First-principles data

Formula, Case, Functional, Remark, Result
α-cristobalite SiO2(101) with 4.9 single silanols per nm², "etch step (*O)3Si(CF3) + HF(g) → (*O)2SiF(CF3) + *OH (HF breaking the Si-O back bond), 1.63 nm² cell", RPBE//r2SCAN+rVV10, r2SCAN+rVV10 missed its lab check on barriers, forward barrier from the adsorbed state 1.50 eV; ΔE_TS vs. isolated reactants 1.27 eV; reverse activation energy 1.37 eV
a-InGaZnO (In:Ga:Zn = 5:1:6), "In atom (neighbours O at 2.08, 2.11, 2.12, 2.13 and 2.19 Å; nearest metal Ga at 3.07 Å; 4.79 Å from the defect) at an O vacancy (charge +1; the missing O was bonded to 2 In and 1 Ga; nearest metals Ga at 1.6 Å, In at 2.0 Å, Zn at 3.2 Å, Zn at 3.3 Å and In at 3.3 Å)", DFT (r2SCAN), a learned potential made the glass; this form is never the stable one in HSE06, s-orbital spin population in the atom's PAW sphere 0.001 electrons; p spin population ρ_p inside the atom's PAW sphere 0.001 electrons; d-orbital spin population in the atom's PAW sphere 0.001 electrons
"bare Si(100), with buckled dimers (p(2×2))", "Si atom (bonded to 3 H and N) of intact adsorbed SiH3(NEt2), coverage 0.85 per nm²", r2SCAN ΔSCF on r2SCAN+rVV10 geometries, "not checked against measurements; at best metastable, as a reacted form is lower", core-level Si 2p3/2 binding-energy shift (relative to Si bonded to 3 H and N in gaseous SiH3(NEt2)) -0.34 eV; initial-state part of the Si 2p3/2 shift (relative to Si bonded to 3 H and N in gaseous SiH3(NEt2)) 1.93 eV; final-state (screening) part of the Si 2p3/2 shift (relative to Si bonded to 3 H and N in gaseous SiH3(NEt2)) -2.27 eV
"hydroxylated monoclinic ZrO2(-111), with 4.5 bridging OH per nm²", "reaction C4H9S* + H2 → BuSH + H* at a full inhibitor layer of butanethiol (bound by BuSH + OH* → C4H9S* + H2O; 3.0 per nm²), 1.33 nm² cell, gas at 10 Pa", transition-state theory on rev-vdW-DF2//r2SCAN+rVV10, r2SCAN+rVV10 missed its lab check on layers' densities and losses; a higher saddle may lie on the way; the loss may only thin the layer; the reference surface relaxed to a lower form; the surface rearranged as it relaxed, "log10 of the site-normalised net rate (s⁻¹) at 150 °C, parallel reactions not considered -13.5; log10 of the site-normalised net rate (s⁻¹) at 250 °C, parallel reactions not considered -9.4; log10 of the site-normalised net rate (s⁻¹) at 350 °C, parallel reactions not considered -6.6; log10 of the site-normalised net rate (s⁻¹) at 450 °C, parallel reactions not considered -4.6"
"(Y, Cl) co-doped rutile TiO₂ with 1 Y replacing Ti and 1 Cl replacing O in 8 formula units", "space group Cm, lowest-energy configuration sampled, fully relaxed at zero pressure", r2SCAN+rVV10, not checked against measurements; its symmetry isn't settled, fractional contribution of oxygen to the valence band edge 0.95; fractional contribution of titanium to the conduction band edge 0.94; fractional contribution of oxygen to the conduction band edge 0.06
a-InGaZnO (In:Ga:Zn = 1:2:1), "In atom (bonded to 5 O; to 6 O without the defect; 3.66 Å from the defect) at an O vacancy (charge +2; the missing O was bonded to 1 Ga and 3 Zn; nearest metals Zn at 2.2 Å, Zn at 2.4 Å, Ga at 2.7 Å, Zn at 2.9 Å and In at 3.5 Å)", DFT (r2SCAN), "not checked against measurements; a learned potential made the glass; without the cell's charged background, about 0.2 eV higher per unit of positive charge; with the core hole its sign may differ", "In 1s BE shift (initial state only) vs. mean In BE of the defect-free film 0.18 eV; In 1s binding energy shift without final-state effects, relative to the same atom in the absence of the defect 0.30 eV"
pristine TiN(100), "C atom (bonded to 3 H and Al) of intact adsorbed AlMe3, 0.86 nm⁻² coverage", r2SCAN ΔSCF on r2SCAN+rVV10 geometries, not checked against measurements; the hole is probably overscreened in this small cell, "ΔE_B(C 1s) relative to C bound to 3 H and Al in gaseous Me3Al, after adding the work function Φ of the adsorbate-free surface -2.36 eV; final-state (screening) part of the C 1s shift (relative to C bonded to 3 H and Al in gaseous AlMe3, after adding the adsorbate-free surface's work function) -2.03 eV"
a-InGaZnO (In:Ga:Zn = 1:1:2), "O atom (bonded to 2 In and 1 Zn; 3.66 Å from the defect) at interstitial H (charge -1; as a hydroxyl; nearest metals Ga at 2.5 Å, In at 2.7 Å, Ga at 2.8 Å, In at 3.0 Å and Zn at 3.1 Å)", HSE06 on r2SCAN geometries, "such values missed their lab check; a learned potential made the glass; the structure isn't a minimum in HSE06; metals trap two of the electrons, and in HSE06 such forms are almost never as stable as charge +1; includes a lasting rearrangement of the glass", C_Q (e²qQ/h) of ¹⁷O 4.82 MHz